Task: estimate the ωB97M-V//ωB97X-D3(BJ) result for gaseous MoCp2(OH)⁻ (anion of: bis(cyclopentadienyl)(hydroxo)molybdenum).
Answer: multiplicity of the electronic ground state 1

Q: What does ωB97M-V//PBE0-D3(BJ) give for gaseous CBr3?
A: The ground-state spin multiplicity (2S+1) is 2.

Q: What does ωB97M-V//ωB97X-D3(BJ) give for gaseous Ta(OMe)3⁻ (anion of: trimethoxotantalum) (remark: the ion is at best metastable)?
A: The multiplicity of the electronic ground state is 2.

Q: What does ωB97M-V//ωB97X-D3(BJ) give for gaseous Nb(NtBu)F⁻ (anion of: (tert-butylimido)fluoroniobium) (remark: a ground state's spin is unsure)?
A: The multiplicity of the electronic ground state is 4.

Task: estimate the ωB97M-V//ωB97X-D3(BJ) result for gaseous MoMeCl4⁺ (rearranged, cation of: tetrachloro(methyl)molybdenum).
Answer: multiplicity of the electronic ground state 3

Q: What does ωB97M-V//ωB97X-D3(BJ) give for gaseous IrCl2⁻ (anion of: iridium dichloride)?
A: The multiplicity of the electronic ground state is 3.

Q: What does ωB97M-V//PBE0-D3(BJ) give for gaseous Fe(C5Me5)2?
A: The ground-state spin multiplicity (2S+1) is 1.

Q: What does ωB97M-V//ωB97X-D3(BJ) give for gaseous RuI(CO)⁺ (cation of: carbonyliodoruthenium)?
A: The multiplicity of the electronic ground state is 3.

Task: estimate the ωB97M-V//ωB97X-D3(BJ) result for gaseous SnBr2I⁺ (cation of: dibromoiodotin).
Answer: multiplicity of the electronic ground state 1

Q: What does ωB97M-V//ωB97X-D3(BJ) give for gaseous SiCl(NMe2)2⁺ (cation of: chlorobis(dimethylamido)silicon)?
A: The multiplicity of the electronic ground state is 1.

Q: What does ωB97M-V//ωB97X-D3(BJ) give for gaseous Ir(O2CH)2 (name: bis(formato)iridium)?
A: The multiplicity of the electronic ground state is 2.

Task: estimate the ωB97M-V//ωB97X-D3(BJ) result for gaseous RuCl(CO)4⁻ (anion of: tetracarbonylchlororuthenium).
Answer: multiplicity of the electronic ground state 1

Q: What does ωB97M-V//ωB97X-D3(BJ) give for gaseous OsS⁻ (anion of: osmium monosulfide)?
A: The multiplicity of the electronic ground state is 4.

Task: estimate the ωB97M-V//ωB97X-D3(BJ) result for gaseous MoF2(NH2) (name: amidodifluoromolybdenum).
Answer: multiplicity of the electronic ground state 4

Q: What does ωB97M-V//PBE0-D3(BJ) give for gaseous Pd(tfac)2 (tfac: trifluoroacetylacetonato)?
A: The ground-state spin multiplicity (2S+1) is 1.

Q: What does ωB97M-V//ωB97X-D3(BJ) give for gaseous CBrI2⁺ (cation of: bromodiiodomethyl radical)?
A: The multiplicity of the electronic ground state is 1.

Task: estimate the ωB97M-V//ωB97X-D3(BJ) result for gaseous AlMe(NHMe)⁺ (cation of: methyl(methylamido)aluminium).
Answer: multiplicity of the electronic ground state 1

Q: What does ωB97M-V//ωB97X-D3(BJ) give for gaseous PdOCl⁻ (anion of: chlorooxopalladium)?
A: The multiplicity of the electronic ground state is 3.

Task: estimate the ωB97M-V//PBE0-D3(BJ) result for gaseous IrF5.
Answer: ground-state spin multiplicity (2S+1) 3

Task: estimate the ωB97M-V//ωB97X-D3(BJ) result for gaseous Nb(SH)2⁻ (anion of: bis(sulfanyl)niobium) (remark: a ground state's spin is unsure).
Answer: multiplicity of the electronic ground state 5

Q: What does ωB97M-V//ωB97X-D3(BJ) give for gaseous ReO(OMe) (name: methoxooxorhenium)?
A: The multiplicity of the electronic ground state is 3.

Task: estimate the ωB97M-V//ωB97X-D3(BJ) result for gaseous InMe(NHtBu)⁻ (anion of: (tert-butylamido)(methyl)indium).
Answer: multiplicity of the electronic ground state 1

Task: estimate the ωB97M-V//ωB97X-D3(BJ) result for gaseous iPr-fmd⁺ (rearranged, cation of: the neutral radical of the N,N'-diisopropylformamidinato ligand).
Answer: multiplicity of the electronic ground state 1

Q: What does ωB97M-V//ωB97X-D3(BJ) give for gaseous Hf(MeCp)2Me⁺ (cation of: methylbis(methylcyclopentadienyl)hafnium)?
A: The multiplicity of the electronic ground state is 1.

Q: What does ωB97M-V//ωB97X-V give for gaseous Ru(C6H6)?
A: The ground-state spin multiplicity (2S+1) is 3.

Q: What does ωB97M-V//ωB97X-D3(BJ) give for gaseous Nb(SH)3 (name: tris(sulfanyl)niobium) (remark: the neutral has a lower form)?
A: The multiplicity of the electronic ground state is 3.

Task: estimate the ωB97M-V//ωB97X-D3(BJ) result for gaseous FeH2 (name: iron dihydride).
Answer: multiplicity of the electronic ground state 5

Q: What does ωB97M-V//ωB97X-D3(BJ) give for gaseous LuI⁻ (anion of: lutetium monoiodide) (remark: more diffuse functions might bind the anion more)?
A: The multiplicity of the electronic ground state is 2.

Task: estimate the ωB97M-V//ωB97X-D3(BJ) result for gaseous Hf(OEt) (name: ethoxohafnium).
Answer: multiplicity of the electronic ground state 2

Task: estimate the ωB97M-V//ωB97X-D3(BJ) result for gaseous MoOCl2I.
Answer: ground-state spin multiplicity (2S+1) 2

Q: What does ωB97M-V//ωB97X-D3(BJ) give for gaseous Co(NH2)(chd) (name: amido(1,3-cyclohexadiene)cobalt) (remark: a ground state's spin is unsure)?
A: The multiplicity of the electronic ground state is 3.

Q: What does ωB97M-V//ωB97X-D3(BJ) give for gaseous BH(NH2)⁻ (anion of: amidohydridoboron) (remark: more diffuse functions might bind the anion more; the ion is at best metastable)?
A: The multiplicity of the electronic ground state is 1.